Simulation summary

HSE06 predicts that Ni6Al5Pb (Cmmm) has a V/N of 12.6 A^3/atom.
SevenNet-0 (machine-learned potential) gives ScNbO4 (P-4m2) a V/N of 10.7 A^3/atom.
rev-vdW-DF2 gives Ti2HfS4Se2 (Cm) (at 8 GPa) a V/N of 18.1 A^3/atom.
r²SCAN gives lead cadmium selenide (Pb₃CdSe₄) (I4/mmm, #139) a V/N of 28.0 A^3/atom.